DFT results

Q: What does r²SCAN give for Zr5ZnPb3 (space group P63/mcm)?
A: The modulus of elasticity in shear is 69 GPa and the E-modulus is 170 GPa.

Q: What does r2SCAN+rVV10 give for BaCaGaSbO₆ (space group R3)?
A: The mass per unit volume is 6.28 g/cm^3, the energy above the convex hull of competing phases is 66 meV per atom and the E_coh per atom is 5.22 eV atom⁻¹.

Task: estimate the r²SCAN result for TlBa₂BiO₆ (space group P2₁/c).
Answer: compression modulus 114 GPa

Q: What does r²SCAN give for Ga₃Zr₈Si₅Te₈ (space group Pm)?
A: The magnetization M is 0.00 μB per atom.